Calculations on interstitial oxygen close to the interface of o-Hf0.5Zr0.5O2(100) with amorphous SiO2 (0.4 Å into the orthorhombic Hf0.5Zr0.5O2 from interface 1, bonded to 1 Hf + 2 O at charge +2, bonded to 1 Hf + 1 Si + 1 Zr at charge -2) with HSE06 (remark: one site in one model; the defect moves or rebonds away from this site; this method missed its lab check; includes rebonding) yield a mass-weighted displacement ΔQ between the charge states (0/-2) of 10.4 amu^½ Å.
Calculations on the aqueous cleavage of the Ge-O bond of Ge(OH)F2-OSiH3 (a cluster model of SiGe's oxide) by OH⁻ (3 further explicit waters, etchant at 1 mol/L, associative path) with B3LYP-D4/C-PCM (remark: this method missed its lab check) yield a Gibbs energy rise at 25 °C (between the two points that set ωB97M-V's barrier) of 50.8 kJ/mol.
With DD-PBE0 on HSE06 geometries, we obtain for Ag on Zn's site next to Na on Zn's site in wurtzite ZnO in P63mc (charge 0, spin 1, about Cs symmetry, nucleus: Zn with 4 O at 1.95 to 1.96 Å, 3.35 Å from the atom with the most spin, mean of 2 alike) (remark: the isotropic part lacks core polarization) an isotropic ⁶⁷Zn hyperfine coupling a of -5.54 MHz and an axial ⁶⁷Zn hyperfine coupling b (A∥ = a + 2b) of -0.67 MHz.
With r²SCAN, we obtain for a Zn atom (bonded to 4 O; 3.80 Å from the defect) at interstitial H (charge +1; as a hydroxyl; nearest metals Zn at 2.3 Å, Zn at 2.4 Å, Zn at 2.5 Å, Zn at 2.8 Å and In at 3.3 Å) in amorphous In-Zn oxide (In:Zn = 1:3) (remark: such values missed their lab check; a learned potential made the glass; includes a lasting rearrangement of the glass; the sign means little, as η is near 1) a quadrupole coupling C_Q of ⁶⁷Zn of 24.2 MHz and a field-gradient asymmetry η of 0.90.
With r²SCAN, we obtain for Cu on Y's site in cubic Y2O3 in Ia-3 (on the Y site with 6 O neighbours at a mean 2.28 Å, net spin 2 μB at charge +2 and 1 μB at charge +1) (remark: the same atoms are lower as another defect; the spin is unsure; one charge would lose its carrier to a band) a mass-weighted displacement ΔQ between the charge states (+2/+1) of 2.05 amu^½ Å and a largest displacement of an atom between the charge states (+2/+1) of 0.15 Å.
Calculations on aqueous In-N scission with HF2⁻ as the etching species (InF2(H2O)-NHIn(OH)2(H2O) cluster for InN) (3 additional explicit water molecules, 1 M etchant, pathway in which the metal first binds the incoming group) with ωB97M-V/SMD//B3LYP-D4 (remark: this method missed its lab check; the metal has fewer neighbors than in many solids, so may react far more easily than its film; the metal may hold too few waters; ωB97M-V's barriers on metals are below measured ones; forms with a further bridge, which can be much lower, were left out) yield a gas-phase electronic part of the Gibbs energy barrier at 25 °C of 0.8 kJ/mol, a continuum solvation part of the Gibbs energy barrier at 25 °C of 73.9 kJ/mol, a zero-point part of the Gibbs energy barrier at 25 °C of -3.6 kJ/mol, a thermal enthalpy part of the Gibbs energy barrier at 25 °C of -3.4 kJ/mol and an entropic (-TΔS) part of the Gibbs energy barrier at 25 °C of 6.8 kJ/mol.
With LAK on r2SCAN geometries, we obtain for an O atom (neighbours Ga at 1.83 Å (which has 4 O), Zn at 1.96 Å (4 O), In at 2.18 Å (3 O); 3.1 Å from the defect) at an O vacancy holding one H (charge 0; as H on metal; the missing O was bonded to 2 In and 1 Zn; nearest metals In at 2.1 Å, Zn at 2.5 Å, In at 2.5 Å, Zn at 2.6 Å and Zn at 3.7 Å) in amorphous InGaZnO4 of low density (4.75 g/cm³) (remark: not checked against measurements; a learned potential made the glass; this form is never the stable one in HSE06) an isotropic ¹⁷O hyperfine coupling of -78.0 MHz, a principal ¹⁷O hyperfine value (smallest in size) of -66.0 MHz, a principal ¹⁷O hyperfine value (middle in size) of -67.0 MHz and a principal ¹⁷O hyperfine value (largest in size) of -100 MHz.
With HSE06 (partly with r2SCAN force constants) + T-matrix and Boltzmann transport, we obtain for a Sb-on-Te substitution in zinc telluride (charge state -1, free-carrier scattering neglected, defect concentration 1 × 10²⁰ cm⁻³, T = 300 K, RTA) (remark: the same calculation in r2SCAN missed its lab check on dopants that give free carriers; the defect's scattering is probably a little low; the change in the bonds probably reaches beyond the atoms calculated) a phonon frequency (below which 50% of the heat is carried) of 0.96 THz and a phonon mean free path (below which 50% of the heat is carried) of 420 nm.
With ωB97M-V//r2SCAN+rVV10, we obtain for CH2 on low-cristobalite SiO2(101) with OSiMe3 and OH densities of 2.4 and 2.4 per nm², respectively (coverage 0.61 per nm², reacted: C2H5 (with CH3 from the surface, on Si)) (remark: not checked against measurements; one of several forms of this termination; other products may be lower) a reactive adsorption energy from the gas (negative if exothermic) of -4.50 eV.
Calculations on hydrogen interstitial (H_i) in amorphous Ga-Zn oxide with Ga:Zn = 2:1 (site-averaged) with r2SCAN + transition-state theory (remark: a learned potential made the glass; not checked against measurements) yield a log10 of the lowest-barrier hop's rate per second (charge -1, from H on metal to a hydroxyl, at 250 °C) of -0.5.
Calculations on a vacancy on an O site with 2 Y taking the place of 2 neighbouring Hf near the monoclinic HfO2(001)/a-SiO2 interface (z = 0.2 Å into m-HfO2, with z = 0 at interface 1) with HISS (remark: one site in one model; a metastable level in HSE06; the same calculation in HSE06 missed its lab check) yield a transition level above valence band of monoclinic HfO2 (-1/-2) of 3.96 eV.
Calculations on the gas-phase protolysis Ti(NH2)2CpCl + NH3 → Ti(NH2)3Cp + HCl with PBE0-D3(BJ)//ωB97X-D3(BJ) (remark: the same calculation in ωB97M-V missed its lab check on activation energies; the saddle lies below the separated products; a lower saddle may exist) yield an activation enthalpy at 298 K (from separated reactants, singlet path) of 96.6 kJ/mol.
Calculations on the reaction Se-Se + H2 → Se-H + H-Se of one molecule with one Se-Se bond in a-GeSe2 (at one 2.35 Å bond picked as typical, with the attacked Se bonded to 1 Se and 1 Ge, and the leaving Se to 1 Se and 1 Ge at an angle of 94° to the bond, with the molecule beside it, before it reacts) with r2SCAN+rVV10 (remark: a learned potential made the glass) yield a Bader charge of the attacked Se of -0.22 e, a Bader charge of the leaving Se of -0.21 e, a Bader charge of the molecule's attacking H of 0.01 e and a Bader charge of the transferred H of -0.03 e.
With HSE06 on r2SCAN geometries, we obtain for a Zn atom (bonded to 4 O; 3.97 Å from the defect) at an O vacancy (charge 0; the missing O was bonded to 4 Zn; nearest metals Zn at 1.7 Å, Zn at 1.7 Å, Zn at 1.8 Å, Zn at 2.4 Å and Zn at 3.2 Å) in a-In-Zn-O (cation ratio In:Zn = 1:5) (remark: such values missed their lab check; a learned potential made the glass) a quadrupole coupling C_Q of ⁶⁷Zn of 18.2 MHz.
With r2SCAN+rVV10, we obtain for a single Mo adatom on two layers of pseudomorphic Rh on Cu(111) (remark: this method missed its lab check on metal adatoms; probably depends on the cell's size; the slab's magnetism may be an artefact; the added element's arrangement is assumed; one such structure, met by chance) an adsorption energy from the free atom, once it has entered or rearranged the surface of -6.657 eV.
Calculations on the band of the Si-N stretch of NH2 bonded to Si (mixed with the motion of the slab's own bonds; 6 modes per cell) at the reacting site before the step N-MoF5* + N2H4 → N-MoF4(NHNH2)* + HF (earlier: MoF6 binds at N-H and loses F as HF; one surface proton had also moved) on β-Si3N4(0001) with 6.0 NH2 and 6.0 NH per nm² (1.5 nm² cell) with r2SCAN+rVV10 (remark: not checked against measurements; less sure, as it couples to atoms that were held) yield an infrared intensity (per cell, field normal to the surface) of 79 km/mol.